DFT results

orthorhombic mercury(II) iodide in Ibam, no. 72 was studied in HSE06+D3, where its formation energy equals -0.32 eV/atom. When HgI2 (α (red, tetragonal), P42/nmc) is measured, the formation enthalpy is -105.4 kJ/mol, or -0.3641 eV/atom (298.15 K).
hexagonal Ce1 O6 Pt1 Ra2 in P6₃/mmc, no. 194 was studied in r²SCAN+U, where its formation energy equals -2.62 eV/atom.
Cu3Mg16O19 in P1 was studied in r²SCAN+U, where its formation energy equals -2.66 eV/atom.
orthorhombic S7 Sc37 Si30 in Amm2, no. 38 was studied in DFT (r2SCAN), where its formation energy equals -1.06 eV/atom.
Within DFT (r2SCAN), TiPdAg2 in P2/m is found to have a formation energy of -0.24 eV/atom.
tetragonal Cu8 Nb1 Si8 Zr3 in P4/mmm, no. 123 was studied in DFT (r2SCAN), where its formation energy equals -0.41 eV/atom.
Within DFT (r2SCAN), tetragonal La1 O6 Th1 Ti1 Tl1 in P4/nmm, no. 129 is found to have a formation energy of -3.30 eV/atom.
monoclinic Ca1 Hf1 O5 Si1 in C2/c, no. 15 was studied in DFT (r2SCAN), where its formation energy equals -3.48 eV/atom.